DFT results

We ran GGA-PBEsol on NaSO2(001) in P2/c, no. 13 (14.4 Å film) and found that its average distance from each atom to its closest neighbor is 1.722 Å, its film thickness measured between the outermost atomic centers is 13.12 Å and its minimum atomic pair distance r_min is 1.516 Å.
When a slab cut parallel to the (001) plane of intermetallic ZrAgAl (about 11 Å thick (on the ordered crystal's own axes), with Au for the outermost Ag) is calculated with GGA-PBEsol, the average distance from each atom to its closest neighbor is 2.704 Å, the thickness d from the bottommost to the topmost atom is 9.047 Å and the dNN between a substituted site and the rest of the film is 2.710 Å.
When intermetallic NiCu3(110) in P4/mmm, no. 123 (7.1 Å film) is calculated with r²SCAN, the average distance from each atom to its closest neighbor is 2.442 Å, the film thickness measured between the outermost atomic centers is 5.310 Å and the minimum atomic pair distance r_min is 2.412 Å.
When Rh2ThB2C(100) in I4/mmm, no. 139 (5.8 Å film) is calculated with r²SCAN, the average distance from each atom to its closest neighbor is 1.910 Å, the film thickness measured between the outermost atomic centers is 3.814 Å and the minimum atomic pair distance r_min is 1.469 Å.
We ran r²SCAN on intermetallic PtAg5(110) in P4/mmm, no. 123 (6.0 Å film) and found that its average distance from each atom to its closest neighbor is 2.809 Å, its film thickness measured between the outermost atomic centers is 4.128 Å and its minimum atomic pair distance r_min is 2.702 Å.
We ran r²SCAN on intermetallic Ta3Mo2Fe(110) in P4/mmm, no. 123 (8.9 Å film) and found that its average distance from each atom to its closest neighbor is 2.662 Å, its film thickness measured between the outermost atomic centers is 6.769 Å and its minimum atomic pair distance r_min is 2.576 Å.
We ran r²SCAN+D3(BJ) on an atomically thin sheet of zirconium tantalum selenide Zr2TaSe6 in R-3, no. 148 (1 layer) and found that its average distance from each atom to its closest neighbor is 2.624 Å, its thickness d from the bottommost to the topmost atom is 3.196 Å and its lattice parameter a is 6.377 Å.
When a (10-11)-oriented surface of manganese germanide Mn3Ge2 in R-3m, no. 166 (12.6 Å film) is calculated with GGA-PBEsol (remark: doubtful), the average distance from each atom to its closest neighbor is 2.412 Å, the film thickness measured between the outermost atomic centers is 11.78 Å and the minimum atomic pair distance r_min is 2.312 Å.
We ran GGA-PBEsol on intermetallic Co2Pd2Ni(11-20) in R3m, no. 160 (3.9 Å film) and found that its average distance from each atom to its closest neighbor is 2.381 Å, its film thickness measured between the outermost atomic centers is 2.733 Å and its minimum atomic pair distance r_min is 2.176 Å.
We ran r²SCAN on intermetallic Sc5Pt4Sn(101) in P4/mmm, no. 123 (12.8 Å film) and found that its average distance from each atom to its closest neighbor is 2.763 Å, its film thickness measured between the outermost atomic centers is 12.05 Å and its minimum atomic pair distance r_min is 2.636 Å.
When the (101) surface of La2Y4Sn3O2 in I4/mmm (13.7 Å film) is calculated with r²SCAN, the average distance from each atom to its closest neighbor is 2.619 Å, the film thickness measured between the outermost atomic centers is 13.09 Å and the minimum atomic pair distance r_min is 2.307 Å.
When the (010) surface of MgCN2 in Pnma (6.5 Å film) is calculated with HSE, the average distance from each atom to its closest neighbor is 1.437 Å, the film thickness measured between the outermost atomic centers is 5.094 Å and the minimum atomic pair distance r_min is 1.213 Å.
When a slab cut parallel to the (110) plane of intermetallic CrIr4 (about 8 Å thick ({210} on the underlying cubic axes), with Au for the outermost Ir) is calculated with GGA-PBEsol, the average distance from each atom to its closest neighbor is 2.640 Å, the thickness d from the bottommost to the topmost atom is 7.776 Å and the dNN between a substituted site and the rest of the film is 2.712 Å.
When a (101)-oriented surface of titanium tungsten germanide Ti2WGe2 in P4/mbm, no. 127 (12.3 Å film) is calculated with r²SCAN, the average distance from each atom to its closest neighbor is 2.529 Å, the film thickness measured between the outermost atomic centers is 11.92 Å and the minimum atomic pair distance r_min is 2.462 Å.
When the (110) surface of Sc2CoGa in Fm-3m (9.0 Å film) is calculated with GGA-PBEsol (remark: not the ground state), the average distance from each atom to its closest neighbor is 2.539 Å, the film thickness measured between the outermost atomic centers is 7.160 Å and the minimum atomic pair distance r_min is 2.448 Å.
When the (101) surface of Hf2Ti4In2C in I4/mmm (4.9 Å film) is calculated with r²SCAN, the average distance from each atom to its closest neighbor is 2.327 Å, the film thickness measured between the outermost atomic centers is 3.480 Å and the minimum atomic pair distance r_min is 2.149 Å.
We ran r²SCAN on intermetallic La8AuZn2(010) in C2/m, no. 12 (7.8 Å film) and found that its average distance from each atom to its closest neighbor is 3.052 Å, its film thickness measured between the outermost atomic centers is 5.816 Å and its minimum atomic pair distance r_min is 2.989 Å.
When a (11-20)-oriented surface of palladium lead fluoride PdPbF6 in R-3m, no. 166 (7.3 Å film) is calculated with HSE, the average distance from each atom to its closest neighbor is 1.987 Å, the film thickness measured between the outermost atomic centers is 6.323 Å and the minimum atomic pair distance r_min is 1.870 Å.
We ran r²SCAN on a (11-20)-oriented surface of ZnSe (zinc(II) selenide) in R3m, no. 160 (4.0 Å film) and found that its average distance from each atom to its closest neighbor is 2.371 Å, its film thickness measured between the outermost atomic centers is 2.380 Å and its minimum atomic pair distance r_min is 2.369 Å.
When the (001) surface of Mn4GeS8 in F-43m (9.3 Å film) is calculated with r²SCAN, the average distance from each atom to its closest neighbor is 2.329 Å, the film thickness measured between the outermost atomic centers is 7.807 Å and the minimum atomic pair distance r_min is 2.287 Å.
When a (11-20)-oriented surface of lanthanum yttrium copper silicide LaYCu2Si2 in P-3m1, no. 164 (4.1 Å film) is calculated with r²SCAN, the average distance from each atom to its closest neighbor is 2.532 Å, the film thickness measured between the outermost atomic centers is 2.968 Å and the minimum atomic pair distance r_min is 2.364 Å.
When a (100)-oriented surface of thallium copper fluoride TlCuF3 in I4/mcm, no. 140 (5.9 Å film) is calculated with r²SCAN, the average distance from each atom to its closest neighbor is 2.028 Å, the film thickness measured between the outermost atomic centers is 5.203 Å and the minimum atomic pair distance r_min is 1.817 Å.
We ran GGA-PBEsol on a (110)-oriented surface of samarium platinum silicide SmPtSi in I4_1md, no. 109 (5.9 Å film) and found that its average distance from each atom to its closest neighbor is 2.552 Å, its film thickness measured between the outermost atomic centers is 4.311 Å and its minimum atomic pair distance r_min is 2.312 Å.
When intermetallic Co2AgCu(100) in I4/mmm, no. 139 (5.3 Å film) is calculated with r²SCAN, the average distance from each atom to its closest neighbor is 2.512 Å, the film thickness measured between the outermost atomic centers is 3.898 Å and the minimum atomic pair distance r_min is 2.436 Å.
When the (100) surface of InGa2As3 in C2 (18.4 Å film) is calculated with HSE, the average distance from each atom to its closest neighbor is 2.482 Å, the film thickness measured between the outermost atomic centers is 16.89 Å and the minimum atomic pair distance r_min is 2.417 Å.
When the (101) surface of Fe5Pt4Pd in P4/mmm (10.6 Å film) is calculated with r²SCAN, the average distance from each atom to its closest neighbor is 2.567 Å, the film thickness measured between the outermost atomic centers is 10.17 Å and the minimum atomic pair distance r_min is 2.404 Å.
We ran r²SCAN on the (101) surface of Nb5Cr4Fe in P4/mmm (6.0 Å film) and found that its average distance from each atom to its closest neighbor is 2.621 Å, its film thickness measured between the outermost atomic centers is 5.856 Å and its minimum atomic pair distance r_min is 2.525 Å.
We ran GGA-PBEsol on the (110) surface of Fe4NiAl5 in P4/mmm (6.1 Å film) and found that its average distance from each atom to its closest neighbor is 2.435 Å, its film thickness measured between the outermost atomic centers is 4.349 Å and its minimum atomic pair distance r_min is 2.396 Å.
When the (11-20) surface of Mg4RhAu2Ag in R-3m (9.1 Å film) is calculated with r²SCAN, the average distance from each atom to its closest neighbor is 2.697 Å, the film thickness measured between the outermost atomic centers is 7.165 Å and the minimum atomic pair distance r_min is 2.611 Å.
We ran r²SCAN on a (10-10)-oriented surface of hafnium gallium phosphide Hf6GaP2 in P-62m, no. 189 (18.5 Å film) and found that its average distance from each atom to its closest neighbor is 2.700 Å, its film thickness measured between the outermost atomic centers is 17.01 Å and its minimum atomic pair distance r_min is 2.618 Å.
When ordered Cd0.8Hg0.2Se0.2Te0.8(010) in Cm, no. 8 (6.8 Å film) is calculated with HSE, the average distance from each atom to its closest neighbor is 2.723 Å, the film thickness measured between the outermost atomic centers is 5.076 Å and the minimum atomic pair distance r_min is 2.594 Å.
When U2O2Te(101) in I4/mmm, no. 139 (7.4 Å film) is calculated with GGA-PBEsol, the average distance from each atom to its closest neighbor is 2.383 Å, the film thickness measured between the outermost atomic centers is 5.788 Å and the minimum atomic pair distance r_min is 2.130 Å.